When the lithium-vacancy pair (Li_Zn–V_Zn) in zinc-blende ZnSe (F-43m) (charge -1, atom: Se with 1 Se at 2.43 Å and 2 Zn at 2.49 Å, 1.9 Å from the defect) is calculated with PBEsol ΔSCF on r²SCAN geometries (remark: such values missed their lab check, which had only other elements; less sure, as charge may have moved towards the hole), the Se 3d binding energy shift with respect to the pristine bulk is 0.10 eV.